First-principles data

r²SCAN gives a neutral Ru-on-Rh antisite (site 1 of 2) in RuRh3 in I4/mmm (32-atom cell) a density of states within about 0.4 eV of the Fermi level of 1.163 states/eV per atom.

GGA-PBEsol gives L11 PdAg in R-3m a density of states within about 0.4 eV of the Fermi level of 0.498 states/eV per atom.

optB88-vdW predicts that a neutral C interstitial in ZrMnPt2 in P4/mmm (32-atom cell) has a density of states within about 0.4 eV of the Fermi level of 0.622 states/eV per atom, a spin polarisation near the Fermi level of -62.01 %, a net spin moment of the cell of 21.51 μB and a largest spin moment on one atom of 2.904 μB.

GGA-PBEsol gives a Ga-for-B substitution in Mo5B2P in Fmmm (substitution level 1/8) a density of states within about 0.4 eV of the Fermi level of 0.656 states/eV per atom.

LDA gives Sn6Te3Se2 in C2/m a density of states within about 0.4 eV of the Fermi level of 0.370 states/eV per atom.

GGA-PBEsol gives a Ni-for-Au substitution in Ba2Au in I41/amd (substitution level 1/8) a density of states within about 0.4 eV of the Fermi level of 0.827 states/eV per atom.

rev-vdW-DF2 predicts that a W-for-Hf substitution in HfZrV4 in F-43m (substitution level 1/4) has a density of states within about 0.4 eV of the Fermi level of 1.681 states/eV per atom.

HSE06 predicts that CeSF in P4/nmm (remark: doubtful: the run may have ended in a false, metastable or unconverged electronic or spin state) has a density of states within about 0.4 eV of the Fermi level of 0.734 states/eV per atom, a spin polarisation near the Fermi level of 98.64 % and a largest spin moment on one atom of 0.900 μB.

HSE06 predicts that neutral interstitial Te in Cu6NbWTe8 in P-4m2 (32-atom simulation cell) has a density of states within about 0.4 eV of the Fermi level of 0.142 states/eV per atom.

SCAN+rVV10 predicts that Hf5TaRu6 in Immm has a density of states within about 0.4 eV of the Fermi level of 0.457 states/eV per atom.

BEEF-vdW predicts that an Au-for-Si substitution in 1T-SiTe2 in P-3m1 (doped with 11.1% gold) has a density of states within about 0.4 eV of the Fermi level of 0.414 states/eV per atom.

GGA-PBEsol predicts that Zr3CoRh2Cu3Si6 in F222 has a density of states within about 0.4 eV of the Fermi level of 0.542 states/eV per atom and an energy of mixing from ZrRhCuSi2 and ZrCoCuSi2 in the I-4m2 structure of 2.785 meV/atom.

LDA predicts that a Ge-for-Al substitution (9-fold site) in La3NiAl5 in P31m (substitution level 1/15) has a density of states within about 0.4 eV of the Fermi level of 0.632 states/eV per atom.

r2SCAN+rVV10 gives a Ru-for-Rh substitution in Nb6FeRh in Pm-3 (substitution level 1/4) (remark: doubtful: the average over energy may be far from the value at the Fermi level itself, and can even change the other way) a density of states within about 0.4 eV of the Fermi level of 0.739 states/eV per atom.

HSE12s predicts that a neutral Pd-on-Au antisite in La5Pd2Au in I4/mcm (32-atom cell) has a density of states within about 0.4 eV of the Fermi level of 0.935 states/eV per atom.

GGA-PBEsol gives MoCr4 in I4/m (remark: doubtful: the average over energy may be far from the value at the Fermi level itself, and can even change the other way) a density of states within about 0.4 eV of the Fermi level of 0.792 states/eV per atom.

GGA-PBEsol gives D03 Fe3Ga (remark: doubtful: the average over energy may be far from the value at the Fermi level itself, and can even change the other way) a density of states within about 0.4 eV of the Fermi level of 0.995 states/eV per atom.

optB88-vdW gives a Ca-for-La substitution in La2AgF8 in C2/m (substitution level 1/6) a density of states within about 0.4 eV of the Fermi level of 0.216 states/eV per atom.

GGA-PBEsol gives Au3Ag2In in Pmmn a density of states within about 0.4 eV of the Fermi level of 0.269 states/eV per atom.

r²SCAN gives SrAu2Ge2 in Cmme a density of states within about 0.4 eV of the Fermi level of 0.380 states/eV per atom.

r²SCAN predicts that Nb2WMoSe8 in P-6m2 has a density of states within about 0.4 eV of the Fermi level of 0.393 states/eV per atom.

GGA-PBEsol gives a Rb-for-Ba substitution (site 2 of 2) in nine-layer rhombohedral BaRuO3 (substitution level 1/6) a density of states within about 0.4 eV of the Fermi level of 0.590 states/eV per atom.

WC gives Mn3V3Si2 in Pn-3m a density of states within about 0.4 eV of the Fermi level of 1.228 states/eV per atom, a spin polarisation near the Fermi level of 20.97 % and a largest spin moment on one atom of 1.189 μB.

HSE06 gives Au substituting for Ti in TiS in P63/mmc (1 in 18) a density of states within about 0.4 eV of the Fermi level of 0.479 states/eV per atom.

MGGAC predicts that Mn3Fe6Pt2Pd in Pmm2 has a density of states within about 0.4 eV of the Fermi level of 0.617 states/eV per atom, a spin polarisation near the Fermi level of -55.08 % and a largest spin moment on one atom of 3.957 μB.

HSE06+D3(BJ) predicts that a Cd-for-vanadium substitution in V2NbMoS8 in Imm2 (substitution level 1/4) (remark: doubtful: the cells may be in different spin or electronic states, so their differences needn't come from the stated change) has a density of states within about 0.4 eV of the Fermi level of 0.209 states/eV per atom and a spin polarisation near the Fermi level of 8.67 %.

r²SCAN predicts that a Pt-for-Ag substitution in Ca2AgIn in Fm-3m (substitution level 1/8) has a density of states within about 0.4 eV of the Fermi level of 0.589 states/eV per atom.

HSE06 gives neutral interstitial C in BaZnBiSb in C2/m (32-atom simulation cell) a density of states within about 0.4 eV of the Fermi level of 0.175 states/eV per atom.

r2SCAN+SOC gives a P-for-As substitution in ScAsTe in P4/nmm (substitution level 1/8) a density of states within about 0.4 eV of the Fermi level of 0.308 states/eV per atom.

HISS gives V3RuRh4 in Amm2 (remark: doubtful: the cells may be in different spin or electronic states, so their differences needn't come from the stated change) a density of states within about 0.4 eV of the Fermi level of 0.522 states/eV per atom.

HSE06 predicts that a P-for-Te substitution in Sc2SbTe in P4/mmm (substitution level 1/8) has a density of states within about 0.4 eV of the Fermi level of 0.339 states/eV per atom.

GGA-PBEsol predicts that a Cd-for-Al substitution (next to 1 Al and 4 Au) in Ba2Au2Al6Si3 in I4mm (substitution level 1/12) has a density of states within about 0.4 eV of the Fermi level of 0.338 states/eV per atom.